Calculated properties

[PET-OMAD-S+D3(BJ) (machine-learned potential)] trigonal ordered Cd₀.₅Hg₀.₂₅Zn₀.₂₅S (P3m1, no. 156), P3m1 order with 10% unlike pairs: ΔE relative to the P3m1 ordered structure (20% unlike pairs) = -0.199 meV per atom
[r²SCAN+rVV10] trigonal ordered PtS₁.₄Se₀.₆ (P3m1, no. 156), P3m1 order with 30% unlike pairs (remark: doubtful: it includes the strain energy of another functional's geometry): ΔE relative to the P3m1 ordered structure (20% unlike pairs) = -0.169 meV per atom
[r2SCAN] trigonal ordered ZnS₀.₅Se₀.₂₅Te₀.₂₅ (P3m1, no. 156), P3m1 order with 40% unlike pairs (remark: doubtful: it includes the strain energy of another functional's geometry): ΔE relative to the P3m1 ordered structure (20% unlike pairs) = 0.975 meV per atom
[PBEsol] MgCdZn2S4 (P3m1), P3m1 order with 10% unlike pairs: ΔE relative to the P3m1 ordered structure (20% unlike pairs) = 1.123 meV per atom
[SevenNet-0 (machine-learned potential)] trigonal ordered Mg₀.₅Cd₀.₂₅Zn₀.₂₅Te (P3m1, no. 156), P3m1 order with 40% unlike pairs: ΔE relative to the P3m1 ordered structure (20% unlike pairs) = -0.354 meV per atom
[AM05] trigonal ordered InP₀.₂₅As₀.₅Sb₀.₂₅ (P3m1, no. 156), P3m1 order with 10% unlike pairs (remark: doubtful: it includes the strain energy of another functional's geometry): ΔE relative to the P3m1 ordered structure (20% unlike pairs) = -0.093 meV per atom
[PBE+D3(BJ)] hexagonal ordered NbS₁.₅Se₀.₅ (P6̄m2, no. 187), P3m1 order with 15% unlike pairs: ΔE relative to the P3m1 ordered structure (20% unlike pairs) = 4.127 meV per atom
[r2SCAN] W2S3Te (P-6m2), P3m1 order with 15% unlike pairs (remark: doubtful: it includes the strain energy of another functional's geometry): ΔE relative to the P3m1 ordered structure (20% unlike pairs) = 5.351 meV per atom
[PBE] trigonal Ge₂BiAsTe₅ (P3m1, no. 156), P3m1 order with 10% unlike pairs (remark: doubtful: it includes the strain energy of another functional's geometry): ΔE relative to the P3m1 ordered structure (20% unlike pairs) = 17.66 meV per atom
[HSEsol] CdHgZn2Se4 (P3m1), P3m1 order with 10% unlike pairs (remark: doubtful: it includes the strain energy of another functional's geometry): ΔE relative to the P3m1 ordered structure (20% unlike pairs) = 0.335 meV per atom
[PBE] trigonal ordered In₀.₅Ga₀.₂₅Al₀.₂₅N (P3m1, no. 156), P3m1 order with 10% unlike pairs (remark: doubtful: it includes the strain energy of another functional's geometry): ΔE relative to the P3m1 ordered structure (20% unlike pairs) = -4.314 meV per atom
[WC] trigonal ordered CdS₀.₂₅Se₀.₂₅Te₀.₅ (P3m1, no. 156), P3m1 order with 30% unlike pairs (remark: doubtful: it includes the strain energy of another functional's geometry): ΔE relative to the P3m1 ordered structure (20% unlike pairs) = 1.283 meV per atom
[MACE-MPA-0 (machine-learned potential)] trigonal ordered Sc₀.₂₅Ga₀.₂₅Al₀.₅N (P3m1, no. 156), P3m1 order with 30% unlike pairs: ΔE relative to the P3m1 ordered structure (20% unlike pairs) = 10.20 meV per atom
[r2SCAN] trigonal Ge₂SbInTe₅ (P3m1, no. 156), P3m1 order with 30% unlike pairs (remark: doubtful: it includes the strain energy of another functional's geometry): ΔE relative to the P3m1 ordered structure (20% unlike pairs) = 1.855 meV per atom
[LDA] trigonal Ge₂SbGaTe₅ (P3m1, no. 156), P3m1 order with 10% unlike pairs (remark: doubtful: it includes the strain energy of another functional's geometry): ΔE relative to the P3m1 ordered structure (20% unlike pairs) = 10.01 meV per atom
[PBEsol] trigonal ordered Mg₀.₂₅Cd₀.₂₅Zn₀.₅O (P3m1, no. 156), P3m1 order with 30% unlike pairs: ΔE relative to the P3m1 ordered structure (20% unlike pairs) = -1.642 meV per atom